Simulation summary

N_O in a-InGaZnO₄, oxygen position formerly bound to two gallium atoms at 1.88 and 1.96 Å, zinc at 2.08 Å and indium at 2.28 Å; HSE06 (relaxed in HSE06) (remark: a learned potential made the glass; not checked against measurements, and a related check on crystals missed; one site in one model); effective correlation energy U_eff: -0.74 eV